Simulation summary

triclinic Sc$_{5}$GeTe$_{5}$ (space group P$\bar{1}$), Se substitutional on Te (site 3 of 3), 1-in-15 replacement by PBEsol -> substitution energy -0.75 eV
cubic Ti$_{6}$PtAu (space group Pm$\bar{3}$), Zn substitutional on Au, 1-in-4 replacement by SG4 (remark: doubtful: it includes the strain energy of another functional's geometry) -> substitution energy 1.10 eV
monoclinic Hf$_{3}$SnO$_{8}$ (space group P2), Zr substitutional on Hf (site 1 of 3), 1-in-6 replacement by HSE06 (remark: doubtful: it includes the strain energy of another functional's geometry) -> substitution energy 0.34 eV
W3MoS4Se2Te2 (space group P3m1), As substituting for S (site 4 of 4), 1 in 16 by rVV10 -> substitution energy 1.62 eV